First-principles data

A Ti atom (in C12H21O2Ti; bonded to 2 O and 5 C, and to O of the surface) of the adsorbed product of the step O-H* + Ti(C5Me5)(OMe)3 → O-Ti(C5Me5)(OMe)2* + MeOH on surface-hydroxylated anatase TiO2(001) (4.7 OH_t/nm²) (coverage 0.78 per nm²) was studied in r2SCAN+rVV10 (remark: the real surface's full reconstruction is left out; the product may have lower forms), where its Ti-O bond length (min) equals 1.79 Å, its distance from Ti to its farthest bonded O neighbor equals 1.85 Å, its Ti-C bond length (min) equals 2.36 Å, its distance from Ti to its farthest bonded C neighbor equals 2.38 Å, its d(Ti–O_surf) equals 1.92 Å and its vertical position with respect to the top non-H surface atom prior to adsorption equals 1.8 Å.